DFT results

- PbCdF4 (P4/mmm), at 10 GPa: mBEEF directionally averaged hole effective mass (harmonic mean) 2.290 m_e
- BeAg2F4 (I-42m): r2SCAN (remark: doubtful) directionally averaged hole effective mass (harmonic mean) 2.230 m_e
- brannerite-type ZnV2O6 (C2/m, no. 12): PBEsol directionally averaged hole effective mass (harmonic mean) 1.231 m_e
- NaBiTi2O6 (R3): PBEsol (remark: doubtful) directionally averaged hole effective mass (harmonic mean) 2.144 m_e
- fcc Ar (Fm-3m): LDA (remark: doubtful) directionally averaged hole effective mass (harmonic mean) 2.553 m_e
- C16H22O8 (P-1, no. 2), at 3 GPa: LDA directionally averaged hole effective mass (harmonic mean) 1.868 m_e
- YNiSb (F-43m, no. 216), +0.8% biaxial strain in the (001) plane: r2SCAN directionally averaged hole effective mass (harmonic mean) 0.229 m_e, energy difference ΔE with respect to the unstrained lattice 1.807 meV per atom, half-trace of the in-plane stress tensor (compression negative) 1.780 GPa
- TlPbIBr2 (Cmc2_1, no. 36), on the lattice of CsPbIBr2: r2SCAN (remark: doubtful) directionally averaged hole effective mass (harmonic mean) 1.005 m_e
- Ge2S3H2 (R-3): rev-vdW-DF2 (remark: doubtful: two programs disagree under rev-vdW-DF2) directionally averaged hole effective mass (harmonic mean) 6.848 m_e
- C12H16CdN2S8 (C2/m, no. 12): r²SCAN+D3(BJ) (remark: doubtful) directionally averaged hole effective mass (harmonic mean) 3.106 m_e
- Fe2BiNbO6 (R3, no. 146): HLE17 (remark: doubtful) directionally averaged hole effective mass (harmonic mean) 5.483 m_e
- KTaN2 (Fd-3m, no. 227): mBEEF (remark: doubtful) directionally averaged hole effective mass (harmonic mean) 0.545 m_e